| Crystal | Symmetry | Functional | Remark | Electron-phonon coupling constant λ | Electron mean free path at room temperature [nm] |
|---|---|---|---|---|---|
| Ba2GaSn | Amm2 | PBEsol | doubtful | 0.860 | 1.628 |
| PtAu2 | Cmcm | PBEsol | - | 0.130 | 33.20 |